A random distribution of Zn on the Ir sublattice of Ir in #225 (12.0 per 100 lattice sites) was studied in DFT-PBEsol, where its minimum interatomic distance r_min for Zn-Zn pairs equals 2.66 Å, its d_min(Zn–Ir) equals 2.66 Å and its minimum interatomic distance r_min for Ir-Ir pairs equals 2.64 Å.
Within DFT-PBEsol, a random distribution of Zn on the Al sublattice of ScAl3 in #221 (12.0 per 100 lattice sites, or 16% of the Al sites) is found to have a minimum interatomic distance r_min for Zn-Zn pairs of 2.82 Å, a d_min(Zn–Sc) of 2.85 Å, a d_min(Zn–Al) of 2.79 Å, a minimum interatomic distance r_min for Sc-Sc pairs of 4.01 Å, a d_min(Sc–Al) of 2.83 Å and a minimum interatomic distance r_min for Al-Al pairs of 2.82 Å.